First-principles data

Calculations on a SrMnGe(100) slab (P4/nmm, tetragonal) (7.9-Å-thick slab) with HSE12 (remark: doubtful) yield an E_vac − EF of 2.8 eV.
Calculations on a (100) film of Ir4Al (thickness ≈ 9 Å, indexed as {310} in the underlying cubic cell, Co substituted for the outermost Ir) with PBEsol yield an E_vac − EF of 4.7 eV.
With HSE06, we obtain for a Ca2LaGa6(10-10) slab (P6/mmm, hexagonal) (12.7-Å-thick slab) an E_vac − EF of 4.2 eV.
With vdW-DF-C09, we obtain for a (100) film of VZnGa2 (~9 Å thick) an E_vac − EF of 4.1 eV.
Calculations on the (001) surface of AuCu3Al2 (I41/amd) (5.7 Å film) with r2SCAN+rVV10 (remark: doubtful) yield an E_vac − EF of 4.6 eV.
With SCAN+rVV10, we obtain for the Cl(Se) defect in a sheet of TeSe2 (1/24 substitution) (remark: doubtful) an E_vac − EF of 4.8 eV.
With TM, we obtain for a MoCoNi(11-20) slab (P3m1, trigonal) (5.2-Å-thick slab) an E_vac − EF of 4.3 eV.
With PBEsol, we obtain for a (001) film of VW (about 9 Å thick ({110} on the underlying cubic axes), with Hf for the outermost V) an E_vac − EF of 4.7 eV.
Calculations on an YPt2Cu(100) slab (I4/mmm, tetragonal) (10.2-Å-thick slab) with PBEsol yield an E_vac − EF of 3.9 eV.
With AM05, we obtain for a V5RhPt4(101) slab (P4/mmm, tetragonal) (10.6-Å-thick slab) an E_vac − EF of 4.1 eV.
Calculations on an Au4In2Sb(0001) slab (R-3m, rhombohedral) (13.2-Å-thick slab) with r2SCAN yield an E_vac − EF of 4.5 eV.
With PBEsol, we obtain for a MgScS2(10-10) slab (R-3m, rhombohedral) (10.4-Å-thick slab) an E_vac − EF of 4.1 eV.
With r2SCAN+SOC, we obtain for a SrIn2Bi(001) slab (Pmmn, orthorhombic) (15.2-Å-thick slab) an E_vac − EF of 3.2 eV.
With HSE06, we obtain for an InTeS2(10-10) slab (R-3m, rhombohedral) (4.4-Å-thick slab) (remark: doubtful) an E_vac − EF of 5.4 eV.
With r2SCAN, we obtain for a sheet of TaNi2Te3 an E_vac − EF of 4.6 eV.
Calculations on a (110) film of Pd2AuBi (~9 Å thick) with PBEsol yield an E_vac − EF of 4.7 eV.
With HSE06, we obtain for a Ca3MgIn4(110) slab (P4/mmm, tetragonal) (10.5-Å-thick slab) (remark: doubtful: the cells may differ in a second way, such as a distortion that only some of them made, so their differences needn't come from the stated change) an E_vac − EF of 3.2 eV.
With HSE06, we obtain for a LaScPt2Zn(100) slab (I-4m2, tetragonal) (4.1-Å-thick slab) an E_vac − EF of 3.3 eV.
Calculations on a Ti6CoS2(10-10) slab (P-62m, hexagonal) (17.3-Å-thick slab) with PBEsol yield an E_vac − EF of 3.7 eV.
With r2SCAN, we obtain for a FeAl5(001) slab (Pmma, orthorhombic) (20.8-Å-thick slab) an E_vac − EF of 4.4 eV.
With optB88-vdW, we obtain for a Zr4Ru(101) slab (I4/m, tetragonal) (12.1-Å-thick slab) an E_vac − EF of 3.5 eV.
Calculations on a Pt5Al(010) slab (Cmmm, orthorhombic) (5.8-Å-thick slab) with r2SCAN+SOC yield an E_vac − EF of 5.4 eV.
Calculations on a TaSiC2(010) slab (Cm, monoclinic) (6.5-Å-thick slab) with r2SCAN (remark: doubtful) yield an E_vac − EF of 4.0 eV.
With PBEsol, we obtain for a RhAg8(110) slab (I4/mmm, tetragonal) (12.0-Å-thick slab) an E_vac − EF of 4.4 eV.